{"formula": "Hf4S10Sn", "sg": "No. 12", "case": "2D sheet, N = 2 layers", "xc": "PET-OMAD-S+D3(BJ) (machine-learned potential)", "energy of cleavage [J m-2]": 0.64}
{"formula": "NbReS4", "sg": "P-1", "case": "sheet, 1 layer", "xc": "rVV10", "energy of cleavage [J m-2]": 0.46}
{"formula": "Nb2Se6Ti", "sg": "No. 12", "case": "2D sheet, N = 2 layers", "xc": "r²SCAN+rVV10", "energy of cleavage [J m-2]": 0.41}
{"formula": "Sb2SeTe2", "sg": "C2/m", "case": "sheet, 1 layer", "xc": "PET-OMAD-S+D3(BJ) (machine-learned potential)", "energy of cleavage [J m-2]": 0.74}
{"formula": "ClHgTe", "sg": "No. 2", "case": "2D sheet, N = 3 layers", "xc": "PET-OMAD-S+D3(BJ) (machine-learned potential)", "energy of cleavage [J m-2]": 0.60}
{"formula": "Nb7S12", "sg": "C2/m", "case": "sheet, 2 layers", "xc": "r²SCAN+D3(BJ)", "energy of cleavage [J m-2]": 0.51}
{"formula": "STeW", "sg": "No. 186", "case": "2D sheet, 1L", "xc": "optB88-vdW", "energy of cleavage [J m-2]": 0.50}
{"formula": "orthorhombic SiAs2", "sg": "Pbam", "case": "sheet, 2 layers", "xc": "r²SCAN+D3(BJ)", "energy of cleavage [J m-2]": 0.36}
{"formula": "Se2Zr", "sg": "No. 166", "case": "2D sheet, 1L", "xc": "r²SCAN+D3(BJ)-ATM", "energy of cleavage [J m-2]": 0.25}
{"formula": "VOF2", "sg": "Imm2", "case": "sheet, 1 layer", "xc": "MACE-MPA-0+D3(BJ) (machine-learned potential)", "energy of cleavage [J m-2]": 0.27}
{"formula": "S3Zr", "sg": "No. 11", "case": "2D sheet, N = 2 layers", "xc": "LDA", "energy of cleavage [J m-2]": 0.25}
{"formula": "CrMnSe4", "sg": "No. 10", "case": "2D sheet, 1L", "xc": "optPBE-vdW", "energy of cleavage [J m-2]": 0.40}
{"formula": "AlSiTe", "sg": "No. 166", "case": "2D sheet, N = 2 layers", "xc": "LDA+SOC", "energy of cleavage [J m-2]": 0.15}
{"formula": "Pt2Se10SnV2", "sg": "No. 8", "case": "2D sheet, N = 2 layers", "xc": "r²SCAN+D3(BJ)", "energy of cleavage [J m-2]": 0.44}
{"formula": "ZrTi2Se6", "sg": "C2/m", "case": "sheet, 2 layers", "xc": "r²SCAN+D3(BJ)", "energy of cleavage [J m-2]": 0.37}
{"formula": "Br2CdO2Sn2", "sg": "No. 12", "case": "2D sheet, 1L", "xc": "rVV10", "energy of cleavage [J m-2]": 0.36}
{"formula": "HfPt4S4Se6", "sg": "Cm", "case": "sheet, 1 layer", "xc": "MACE-MPA-0+D3(BJ) (machine-learned potential)", "energy of cleavage [J m-2]": 0.60}
{"formula": "Se3TeZr2", "sg": "No. 9", "case": "2D sheet, 1L", "xc": "HSE06+D3", "energy of cleavage [J m-2]": 0.21}
{"formula": "SiTe", "sg": "Cmc21", "case": "sheet, 3 layers", "xc": "rev-vdW-DF2", "energy of cleavage [J m-2]": 0.37}
{"formula": "plumboselite (O5Pb3Se)", "case": "2D sheet, 1L", "xc": "r²SCAN+rVV10", "energy of cleavage [J m-2]": 0.64}
{"formula": "NiO2", "sg": "No. 186", "case": "2D sheet, N = 2 layers", "xc": "PET-MAD-S 1.6+D3(BJ) (machine-learned potential)", "energy of cleavage [J m-2]": 0.32}
{"formula": "InGa3Se3S", "sg": "Pm", "case": "sheet, 1 layer", "xc": "PET-OMat-S+D3(BJ) (machine-learned potential)", "energy of cleavage [J m-2]": 0.32}
{"formula": "BSe", "sg": "No. 42", "case": "2D sheet, N = 4 layers", "xc": "HSE06+D3", "energy of cleavage [J m-2]": 0.22}
{"formula": "HfSSe3Zr", "sg": "No. 8", "case": "2D sheet, N = 3 layers", "xc": "HSE06+D3", "energy of cleavage [J m-2]": 0.25}